Calculated properties

When CrBiScCuO6 (space group Cm, #8) is calculated with DFT-PBEsol, the calculated band gap is 0.0 eV.
We ran AM05 on Au4Ru2Sc3Zr3 (space group I4/mmm, #139) and found that its calculated band gap is 0.0 eV.
When InNi6Sb (space group P-6m2, #187) (constrained to the Pd6InSb lattice) is calculated with DFT-PBEsol, the calculated band gap is 0.0 eV.
We ran DFT-r2SCAN on PbCs2F6 (space group P-3m1, #164) and found that its calculated band gap is 4.5 eV.
In experiments on Ba3SiSe5 (orthorhombic, Pnma), the band gap is 2.58 eV. We ran DFT-PBEsol on Ba3SiSe5 (space group I4/mcm, #140) and found that its calculated band gap is 1.5 eV.
When Hf2WAl3 (space group R-3m) (-1.5% uniaxial strain along [0001]) is calculated with DFT-HSE06, the calculated band gap is 0.0 eV.
We ran DFT-r2SCAN on Pd2NiSi6 (space group P-3m1) and found that its calculated band gap is 0.0 eV.
When ordered Cd0.25Zn0.75Se0.75Te0.25 (space group Cm, #8) ([001] axis strained uniaxially by -1.5%) is calculated with DFT-HSE06, the calculated band gap is 1.3 eV.
We ran r²SCAN+rVV10 on Hf3Si3N8 (space group R-3m, #166) and found that its calculated band gap is 1.8 eV.
When MgBa4S5 (space group R-3m, #166) (constrained to the Ba4MgSe5 lattice) is calculated with DFT-r2SCAN, the calculated band gap is 2.6 eV.
When ordered BeGeP1.5Sb0.5 (space group C2, #5) is calculated with DFT-HSE06, the calculated band gap is 1.0 eV.
When CaTe3 (space group Aea2, #41) is calculated with mTASK, the calculated band gap is 0.5 eV.
We ran DFT-HSE06 on ZnInTlSiTe4 (space group I222, #23) and found that its calculated band gap is 0.6 eV.
We ran DFT-HSE06 on PtSn2Zr2S10 (space group P-3m1, #164) and found that its calculated band gap is 1.3 eV.
We ran HISS on NiIrMo2 (space group Pmm2, #25) and found that its calculated band gap is 0.0 eV.
We ran DFT (LDA) on B4P3N (space group Imm2, #44) (ε_biax = +1% in the (010) plane) (remark: doubtful: the gap is so narrow that the bands may be crossed or inverted) and found that its calculated band gap is 0.1 eV.
We ran DFT-HSE06 on Ra2ZrTiO6 (space group Fm-3m) and found that its calculated band gap is 3.8 eV.
When Ru6TiTa (space group P4/mmm, #123) is calculated with r²SCAN+SOC, the calculated band gap is 0.0 eV.
When Al4C2SSe (space group I-4) (+5.4% shear strain between [100] and [001]) is calculated with r²SCAN+rVV10, the calculated band gap is 1.6 eV.
We ran DFT-HSE06 on TaMoIrPt (space group Pmmm) and found that its calculated band gap is 0.0 eV.
In the lab, unstrained Ti2Rh (phase not stated) shows a band gap of 0 eV (a metal, no gap). We ran DFT-HSE06 on Ti2Rh (space group I4/mmm) (-2% uniaxial strain along [001]) and found that its calculated band gap is 0.0 eV.
When GaZn2Ti3 (space group P4/mmm, #123) is calculated with DFT-HSE06, the calculated band gap is 0.0 eV.
When AlIrMo4Nb2 (space group Pm, #6) is calculated with DFT (LDA), the calculated band gap is 0.0 eV.
When GaLu2 (space group I4/mmm, #139) is calculated with DFT-r2SCAN, the calculated band gap is 0.0 eV.
We ran HSE03 on MgGe2Zn4O7 (space group R3m, #160) and found that its calculated band gap is 0.9 eV.
We ran HISS on stannite SnCoAg2S4 (biaxially strained by +1.6% in the (100) plane, cell otherwise fixed) and found that its calculated band gap is 2.1 eV.
We ran DFT-r2SCAN on PNbO4 (space group Cmcm, #63) and found that its calculated band gap is 2.3 eV.
When AgAuRb2Se2 (space group C2/m, #12) is calculated with DFT-HSE06, the calculated band gap is 2.4 eV.
We ran HSE06+D3(BJ) on ordered ZrS0.5SeTe0.5 (space group Pm, #6) (remark: doubtful: the gap is so narrow that the bands may be crossed or inverted) and found that its calculated band gap is 0.0 eV.
When MgZn3Se2Te2 (space group P3m1) (on the lattice of CdZn3Se2Te2) is calculated with DFT (LDA), the calculated band gap is 0.3 eV.
We ran DFT-HSE06 on Al2InN3 (space group Imm2, #44) (ε_biax = +2.4% in the (001) plane) and found that its calculated band gap is 3.0 eV.
We ran DFT-HSE06 on Sc6As2PSe3 (space group C2/m) and found that its calculated band gap is 0.0 eV.